{"compound": "monoclinic Ga₂O₃", "system": "V_O, 4-fold coordinated O site, charge-neutral", "method": "PBEsol (partly with r2SCAN force constants) + T-matrix", "remark": "not checked against measurements; a lower structure may have been missed; this charge state may not be the stable one", "lowest resonance frequency of phonon scattering from scattering phase shifts, sharp and broad resonances alike [THz]": 2.4}
{"compound": "amorphous Ga-Zn oxide (Ga:Zn = 2:1)", "system": "Zn atom (bonded to 5 O; to 4 O without the defect; 2.53 Å from the defect) at interstitial H (charge -1; as a hydroxyl; nearest metals Ga at 2.5 Å, Zn at 2.5 Å, Zn at 2.5 Å, Ga at 3.0 Å and Ga at 3.0 Å)", "method": "r²SCAN", "remark": "such values missed their lab check; a learned potential made the glass; metals trap two of the electrons; includes a lasting rearrangement of the glass", "⁶⁷Zn C_Q [MHz]": 15.1, "asymmetry η_Q of the quadrupole coupling tensor": 0.87}
{"compound": "monoclinic ZrO₂", "space_group": "P2₁/c", "system": "strontium replacing zirconium (Sr_Zr), charge -1, spin 1/2, about C1 symmetry, nucleus: Zr with 7 O at 2.05 to 2.26 Å, 6.83 Å from the atom with the most spin", "method": "r2SCAN on HSE06 geometries", "remark": "this charge is never the stable one; the isotropic part is numerically unsure by about 3 MHz; the isotropic part lacks core polarization; in a test radical the isotropic part was over 25% off the all-electron value", "⁹¹Zr isotropic hyperfine coupling constant [MHz]": -1.94}
{"compound": "adsorbate-free Nb(110) surface", "system": "ordered monolayer of the carboxylic acid C13H26O2 (R-COOH → RCOO* + ½ H2, R = dodecyl)", "method": "BEEF-vdW on rev-vdW-DF2 geometries", "remark": "this kind of calculation missed its lab check; at one density or more, a carboxylate has bent over, and binds through its carbon too", "most stable coverage by energy per molecule (among 3.72, 4.34 and 5.21) [molecules/nm²]": 3.72}
{"compound": "4H-SiC", "system": "complex formed by titanium replacing silicon and a carbon self-interstitial (Ti_Si–Cᵢ), 4H polytype, charge +1, spin 1/2, on the quasi-cubic site of Si, about Cs symmetry, nucleus: Ti with 6 C at 1.98 to 2.59 Å, part of the defect, 2.31 Å from the atom with the most spin", "method": "PBEsol on HSE06 geometries", "remark": "transition-metal guests' couplings missed their lab check; this charge is never the stable one; the orbital term is left out, and may be large", "⁴⁷Ti anisotropic hyperfine coupling b (A∥ = a + 2b) [MHz]": 4.15}
{"compound": "interstitial silver near the interface between amorphous HfO₂ and the underlying amorphous InGaZn₄O₇", "system": "3.7 Å deep in a-InGaZn₄O₇ from interface 2, 4 O bonded in charge state +5, 3 O + 3 Zn bonded in charge state +1", "method": "HSE", "remark": "one site in one model; a metastable level; the glass itself may hold the carrier; includes a wider rearrangement of the stack; involves a charge at which the stack's own anions bond to each other; the defect moves or rebonds away from this site; its depth differs with its charge; includes rebonding", "vertical CTL (+4 → +3) referenced to the VBM of a-InGaZn₄O₇ [eV]": 1.88, "ionic relaxation energy in charge state +3 after a vertical transition from charge state +4 [eV]": 1.07, "ΔQ between the relaxed geometries of charge states +4 and +3 [amu^½ Å]": 4.6}
{"compound": "LaF3(0001)", "system": "ligand transfer F* + BCl3 → Cl* + BFCl2, which hands Cl to a top La atom (originally bonded to 9 F; already with 2 Cl in place of as many F), 1.33 nm² cell", "method": "rev-vdW-DF2//r2SCAN+rVV10", "remark": "not checked against measurements", "energy of the most stable bound state found, relative to the separated reactants [eV]": -1.59}
{"compound": "fluorinated (0001)-oriented alpha-phase Al₂O₃, fluorine areal density 10.2×10¹⁴ cm⁻²", "system": "reaction Al(OH)2* + F* + H2O(g) → Al(OH)3* + HF(g) at a top Al atom (originally bonded to 3 F and 3 O), surface: rebuilt, cell area: 1.37 nm²", "method": "rev-vdW-DF2//r2SCAN+rVV10", "remark": "not checked against measurements; a state may be metastable; the surface has many rebuilt forms, and lower ones may exist", "ligand-uptake reaction energy [eV]": -0.02}